a parallel bilayer of MoS2 sliding from AbA BcB to AbA CaC stacking, under a vertical pressure of 2 GPa, sites lettered from the bottom, anions in capitals by optB86b-vdW (remark: not checked against measurements) -> lattice constant (fixed at the lone layer's) 3.161 Å, change in the electrostatic potential step (vacuum above minus below) 175.6 mV, switchable 2D polarization (half the magnitude of the change in the vertical dipole per area) 0.777 pC/m, 2D elastic constant C11 of one layer 138.8 N/m, 2D elastic constant C12 of one layer 32.5 N/m
single Nb adatom on free-standing pristine graphene, at the energy maximum along the penetration reaction coordinate by r2SCAN+rVV10 (remark: the spin state depends on the k-mesh) -> Hirshfeld moment of Nb 0.91 μB, net spin moment 2.95 μB
reaction Co(acac)3(g) + 2 SiH3Cl(g) → CoSi2(s) + 2 CH3CCH(g) + 3 CH2CO(g) + 3 CO(g) + 11/2 H2(g) + 2 HCl(g), acac: acetylacetonate by RPBE//rev-vdW-DF2 (remark: this method missed its lab check, putting depositions too far uphill) -> electronic reaction energy 10.91 eV, reaction free energy with each gas at 1 bar (200 °C) 0.46 eV, reaction free energy with each gas at 1 bar (300 °C) -1.39 eV, reaction free energy with each gas at 1 bar (400 °C) -3.25 eV
the gas-phase ion-pair formation e⁻ + BCl3(thf) → BCl3⁻ + THF⁺ + e⁻, thf: tetrahydrofuran by PBE0-D3(BJ)//ωB97X-D3(BJ) (remark: not checked against measurements) -> thermochemical threshold energy at 0 K 9.17 eV
CO on CO-precovered Rh(111) (precoverage 6.0 nm⁻²), cell cross-section 1.01 nm^2 by r2SCAN+rVV10//rev-vdW-DF2 (remark: the same calculation in rev-vdW-DF2 missed its lab check on clean surfaces; the slab's lower magnetic state isn't used) -> adsorption energy (negative if bound) -2.11 eV, change in adsorption energy from the clean surface (positive if weaker) 0.19 eV
aqueous cleavage of the Sb-O bond of Sb(OH)2-OSb(OH)2 (a cluster model of the native oxide of a III-V compound of Sb) by HF with H3O⁺, 3 additional explicit water molecules, 1 M preassociated etchant, associative pathway by r2SCAN-D4/SMD//B3LYP-D4 (remark: this method missed its lab check; rough, as its top isn't a saddle) -> Gibbs energy barrier at 25 °C (largest rise from the reactants or any minimum reached first) 23.6 kJ/mol, log10 of the Eyring rate per bond in s⁻¹ (25 °C, 1 mol/L of preassociated etchant) 8.7
polar orthorhombic (Pca21) ZrO2 with Ca on 3.12% of the cation sites and Nb on 6.25% of the cation sites, stress-free, one quasi-random Zr29Nb2CaO64 cell by r²SCAN (remark: not checked against measurements) -> mean optical permittivity 5.09
hydrogen interstitial in low-density a-InGaZnO4 with a density of 5.53 g cm⁻³, N = 168 atoms, sample 3 by HSE (remark: a learned potential made the glass; the activation energy is too high, to judge by measurements; the highest saddle's energy is only estimated) -> long-range migration barrier from the deepest site (charge +1) 1.43 eV
excess Ru atom in non-crystalline Ga2O3, most stable site in each amorphous cell, cell-averaged by HSE06 on r2SCAN geometries (remark: not checked against measurements; a learned potential made the glass) -> transition level above valence band (+4/+3) 1.20 eV
wurtzite AlN doped with 50% In on the cation sites, unstressed, one Al24In24N48 SQS, uniform polarity inversion across the flat-layer hexagonal state by r2SCAN+rVV10 (remark: not checked against measurements) -> switching barrier 335.5 meV per formula unit, energy of the reversed state relative to the start, with the dopants left in place 1.3 meV per formula unit, spontaneous polarization (half the charge switched along c) 120.1 μC/cm²
amorphous HfO2 surface with an OH density of 6.7 nm⁻², tetrakis(tert-butoxo)hafnium adsorbed, simulation cell cross-section 2.39 nm² by HSE06-D3(BJ)//r2SCAN+rVV10 (remark: not checked against measurements; one patch of a glass that a learned potential made) -> molecular adsorption energy (negative if bound) -2.52 eV
OH-terminated amorphous SiO2 (4.1 OH nm⁻²), Si atom (in C4H11O3Si; bonded to 3 O, and to O of the surface) of the adsorbed product of the step O-Si(OEt)3* + H2O → O-Si(OH)(OEt)2* + EtOH (earlier: Si(OEt)4 binds at O-H and loses OEt as EtOH), at a coverage of 0.69/nm² by r2SCAN on r2SCAN+rVV10 geometries (remark: one small patch, and a learned potential made the glass; the surface is metastable, as it has a lower form; the product may have lower forms) -> Bader charge of Si (ground state) 3.21 e, Bader charge of Si (with the core hole, counting its charge) 3.44 e, adsorbate's gain of Bader electrons with the core hole (which overstates the charge transfer) 0.22